First-principles data

We ran scalar-relativistic LDA on a pair of neutral Mo and Ru atoms in vacuum (lowest state found, head-on (180° c.m. scattering), c.m. energies) (remark: not checked against measurements) and found that its minimum internuclear distance at a collision energy of 1000 eV is 0.678 angstrom and its minimum internuclear distance at a collision energy of 3000 eV is 0.4805 angstrom.